Simulation summary

PBEsol ΔSCF on r²SCAN geometries run on cubic BAs, As_{B}-Hᵢ complex, charge +1, atom: As with 3 B at 2.04 to 2.06 Å and 1 As at 2.35 Å, bonded to the defect's own As (remark: such values missed their lab check; one k-point can split like atoms by about 0.3 eV) finished: core-level As 3d binding-energy shift (relative to the perfect crystal) = 0.74 eV
HSE06 ΔSCF run on As-terminated In₀.₅Ga₀.₅As(001) capped with Al₂O₃, As atom (bonded to 1 H at 1.51 Å, 1 As at 2.44 Å, 1 Ga at 2.50 Å and 1 In at 2.71 Å; bonded to the added H; 1.4 Å into the In0.5Ga0.5As from the interface) at a regular As-As bond with added 2 H (charge +2; 1.1 Å into the In0.5Ga0.5As from the interface) in a stack (remark: atoms' shifts narrowly missed their lab check; one small model of the interface; the alloy is an ordered stand-in; atoms move off their sites) finished: core-level As 3d binding-energy shift (relative to the mean line inside the In0.5Ga0.5As without the defect) = 1.73 eV
r²SCAN ΔSCF run on zinc-blende GaAs (F-43m), Ga on As's site next to S on As's site, charge -1, atom: As with 4 Ga at 2.43 to 2.48 Å, 4.0 Å from the defect (remark: such values missed their lab check; one k-point can split like atoms by about 0.3 eV) finished: core-level As 3d binding-energy shift (relative to the perfect crystal) = -0.39 eV, initial-state part of the As 3d shift (relative to the perfect crystal) = -0.37 eV, final-state (screening) part of the As 3d shift (relative to the perfect crystal) = -0.02 eV